Simulation summary

[r2SCAN with HSE06 band edges] cubic Y3Au3Sb4 (I-43d), Au interstitial: (0/+) thermodynamic transition level above the valence band edge = 0.96 eV, (0/+) thermodynamic transition level below the conduction band edge = 0.01 eV
[r2SCAN+rVV10] monoclinic Sn2TeS3 (C2/m): first-neighbor distance r(Sn–S) = 2.58 Å, first-neighbor distance r(Sn–Te) = 2.88 Å
[hybrid DFT (HSE06)] beta-Ga2O3 (C2/m), S on O's site next to interstitial O (remark: S_O–O_i(+2) has rearranged away from the named sites): (0/2+) thermodynamic transition level above the valence band edge = 2.22 eV, (0/2+) thermodynamic transition level below the conduction band edge = 1.96 eV
[DFT (r2SCAN)] Ge0.744Sn0.256 (Fd-3m), random alloy: formation energy from the elements = 0.05 eV per atom